First-principles data

When Pt3Ni (R-3m) is calculated with GGA-PBEsol, the calculated Eg is 0.00 eV. When the Pb_Pt defect in A15 V3Pt (Pm-3n) (substituted fraction x = 1/8) is calculated with GGA-PBEsol, the energy of substitution is 2.78 eV. We ran GGA-PBEsol on Sr3CaMgIn3 (R3m) and found that its mean density of states in a window of roughly ±0.4 eV centred on EF is 0.601 states/eV per atom, its Voigt–Reuss–Hill shear modulus is 18.80 GPa, its Young's modulus (Voigt–Reuss–Hill average) is 46.71 GPa, its maximum zone-centre phonon frequency ω_max of the modelled cell is 174.5 cm^-1, its alloy formation enthalpy from the R-3m parent compounds Sr4MgIn3 and Ca4MgIn3 is 9.676 meV per atom and its Hill-averaged Poisson ratio is 0.242. When the (1 1 0) facet of NbRuNiAl (F-43m) (4.3 Å thick film) is calculated with HISS, the mean density of states in a window of roughly ±0.2 eV centred on EF is 0.431 states/eV per atom. We ran PBEsol+DMFT on Sc4Ir3RhPt4Zn4 (P-43m) and found that its largest long-lived d-shell local moment in the paramagnetic state is 0.055 Bohr magnetons, its maximum short-time (τ = 0) d-shell moment is 1.116 Bohr magnetons and its quasiparticle mass renormalisation is 1.011. We ran LDA on the (0 1 0) facet of SrBiO2Br (P21/m) (8.5 Å thick film) and found that its VBM depth below vacuum is 5.98 eV. When a neutral As-on-Al antisite (site 2 of 5) in In2Al5As6Sb (Cm) (42-atom cell, from the pure elements) is calculated with HSE (remark: doubtful: it includes the strain energy of another functional's geometry), the defect formation energy is 2.63 eV. We ran GGA-PBEsol on a neutral Nb vacancy in NbIrNi4 (F-43m) (24-atom cell, from the pure elements) and found that its defect formation energy is 5.49 eV. When the (11-20) facet of rhombohedral La2CoMnO6 (8.2 Å thick film) is calculated with PBEsol+DMFT, the largest long-lived d-shell local moment in the paramagnetic state is 2.965 Bohr magnetons and the maximum short-time (τ = 0) d-shell moment is 3.160 Bohr magnetons. When the neutral Pt_Ge defect (site 2 of 3) in Sr2Pt3InGe4 (P-4m2) (calculated in a cell of 30 atoms) is calculated with r²SCAN, the average nearest-neighbor outward relaxation at the defect site is 0.115 Å and the greatest distance moved by any host atom is 0.119 Å. When the Se_S defect (site 1 of 3) in wurtz-stannite Cu2ZnSiS4 (substituted fraction x = 1/16) is calculated with r²SCAN, the cell parameter a is 7.329 Å, the unit-cell parameter b is 6.442 Å, the unit cell dimension c is 6.135 Å, the average bond length at the dopant site (4 nearest neighbors) is 2.383 Å and the relative change in mean atomic volume is 1.060 %. When BaCuBiTe3 (P21/m) is calculated with HLE16, the calculated Eg is 1.14 eV. We ran GGA-PBEsol on the (11-20) facet of ordered Hf1.5Zr0.5CN (R3m) (8.1 Å thick film) and found that its WF is 3.26 eV. When the (0 1 0) facet of Ca2CrNbO6 (P21/c) (5.5 Å thick film) is calculated with HSE (remark: not the ground state), the average nearest-neighbor distance is 1.948 Å, the film thickness (nucleus to nucleus) is 4.901 Å and the smallest interatomic separation is 1.806 Å. When the (100) surface of Ba2TaS2Se2 (I4/mmm) (7.2 Å film) is calculated with HSE, the mean density of states in a window of roughly ±0.2 eV centred on EF is 0.237 states/eV per atom. We ran GGA-PBEsol on CoAg (P-3m1) and found that its calculated Eg is 0.00 eV. We ran r²SCAN+SOC on In substituting for Au in Y2Rh3Au (R-3m) (1 in 4) and found that its energy of substitution is 0.13 eV. When the neutral Sr_i defect in ordered Sr0.5Ca0.5TiN2 (P4mm) (calculated in a cell of 32 atoms) is calculated with LDA, the calculated widest band gap in the vicinity of the Fermi level is 0.929 eV and the calculated energy separation between the highest filled and lowest empty states is 0.000 eV. We ran r²SCAN on the (0 1 0) facet of ordered AlAs0.5Sb0.5 (Pmc21) (7.2 Å thick film) and found that its VBM depth below vacuum is 4.97 eV. When the Bi_Te defect (6-fold site) in CsYZnTe3 (Cmcm) (substituted fraction x = 1/18) is calculated with GGA-PBEsol, the energy of substitution is 2.10 eV. When Co4Pd (P-3m1) is calculated with BEEF-vdW, the mean density of states in a window of roughly ±0.2 eV centred on EF is 0.841 states/eV per atom, the spin polarisation near the Fermi level is -65.11 % and the maximum local spin moment is 1.747 Bohr magnetons. When the neutral Ti_Te defect in TiSbTe (C2/m) (pure-element reservoirs, 30-atom supercell) is calculated with LDA (remark: doubtful: it includes the strain energy of another functional's geometry), the defect formation energy is 3.03 eV. We ran HSE on the (0 1 0) facet of Co2P2O7 (P21/c) (4.8 Å thick film) (remark: not the ground state) and found that its VBM depth below vacuum is 7.85 eV. We ran r²SCAN+SOC on the Ag_Mg defect in Mg2Pt6B (Fm-3m) (substituted fraction x = 1/8) and found that its mean density of states in a window of roughly ±0.4 eV centred on EF is 0.523 states/eV per atom.